Computed values

cubic V4Fe3W (Im-3m) | DFT-PBEsol | compression modulus: 234 GPa
monoclinic Mg3O2Se (Cc) | PBE0 | compression modulus: 86 GPa
tetragonal K2CdTiO4 (I-4) | DFT-PBEsol | compression modulus: 44 GPa
rhombohedral ordered In0.5Ga0.5S (R3m) | HSE06+D3(BJ) | compression modulus: 38 GPa
monoclinic Rb2KInI2Br2 (P2/m) | PET-OMat-S (machine-learned potential) | compression modulus: 11 GPa
Mg2GeS4 (Fd-3m) | DFT-PBEsol | compression modulus: 75 GPa
cubic K2TaBiO6 (Fm-3m) | MACE-MPA-0 (machine-learned potential) | compression modulus: 121 GPa
rhombohedral BaPt (R-3m) | DFT-PBEsol | compression modulus: 24 GPa
hexagonal LaLuO3 (P-6m2) | PET-MAD-S 1.6 (machine-learned potential) | compression modulus: 101 GPa
orthorhombic TaAl2W6Ti3 (Imm2) | EAM (force field) (remark: doubtful: it relaxed to a cell whose proportions differ from the given one's by over 8%) | compression modulus: 204 GPa
tetragonal Zr2NiSi2 (P4/mbm) | PET-OMat-S (machine-learned potential) | compression modulus: 143 GPa
triclinic Ge4RuP4 (P1) | DFT-PBEsol | compression modulus: 114 GPa